[PBE+U] K5Mn3O6 (space group I-42d): formation energy = -1.66 eV atom⁻¹
[GGA-PBEsol] Pt5InAl (space group P4/mmm, no. 123): DOS within ~0.2 eV of E_F = 0.636 states/eV per atom